formula & symmetry & functional & result \\
\hline
TlZnScF$_{6}$ & Imma & DFT-r2SCAN & hole mass (along a) 1.3 m_e \\
CaRhIrO$_{6}$ & P$\bar{3}$1c & DFT-r2SCAN & hole mass (in the ab plane) 4.6 m_e; hole mass (along c) 14 m_e \\
PdPS & Pbcn & r²SCAN+rVV10 & hole mass (along a) 0.98 m_e; hole mass (along b) 4.5 m_e; hole mass (along c) 4.5 m_e \\
BaAl$_{2}$O$_{4}$ & Ama2 & DFT-r2SCAN & hole mass (along a) 1.2 m_e; hole mass (along b) 1.5 m_e; hole mass (along c) 8.6 m_e \\
SrHAsO$_{4}$·H$_{2}$O & Pbca & DFT-r2SCAN & hole mass (along c) 30 m_e; hole mass (along a) 41 m_e \\
Na$_{2}$ZnH$_{4}$ & Pnma & DFT-r2SCAN & hole mass (along b) 1.9 m_e; hole mass (along a) 2.1 m_e; hole mass (along c) 3.1 m_e \\
KAgTeF$_{6}$ & P3 & DFT-r2SCAN & hole mass (in the ab plane) 14 m_e; hole mass (along c) 10 m_e \\
La2GeTe & R3m & r²SCAN+rVV10 & hole mass (in the ab plane) 0.27 m_e; hole mass (along c) 0.71 m_e \\
Cs$_{4}$IBr$_{3}$ & Cmmm & r²SCAN+rVV10 & hole mass (along c) 1.8 m_e; hole mass (along a) 8.6 m_e; hole mass (along b) 36 m_e \\
Cs$_{6}$CdS$_{4}$ & P6$_{3}$mc & r²SCAN+rVV10 & hole mass (in the ab plane) 4.0 m_e; hole mass (along c) 3.5 m_e \\
Lu$_{2}$Si$_{2}$O$_{7}$ & P4$_{3}$2$_{1}$2 & DFT-r2SCAN & hole mass (in the ab plane) 4.9 m_e; hole mass (along c) 32 m_e \\
Y5Co2O12 & P1 & r²SCAN+U & hole mass (at 15° from a) 2.4 m_e; hole mass (at 17° from the normal to the ab plane) 11 m_e; hole mass (at 10° from the normal to the ac plane) 21 m_e \\
RbAgHfTe$_{3}$ & P2$_{1}$/m & r²SCAN+rVV10 & hole mass (along b) 0.18 m_e; hole mass (at 2° from [101]) 0.81 m_e; hole mass (at 14° from [10−1]) 5.1 m_e \\
empressite (AgTe) & - & r²SCAN+rVV10 & hole mass (along a) 0.87 m_e; hole mass (along b) 0.95 m_e; hole mass (along c) 2.4 m_e \\
Ba$_{2}$La$_{3}$Cr$_{3}$Ti$_{2}$O$_{15}$ & Cmmm & r²SCAN+U & hole mass (along c) 3.3 m_e; hole mass (along a) 5.6 m_e \\
Pb$_{2}$ZnTeO$_{6}$ & C2/m & DFT-r2SCAN & hole mass (along b) 1.3 m_e; hole mass (at 3° from a) 1.8 m_e; hole mass (at 3° from the normal to the ab plane) 2.3 m_e \\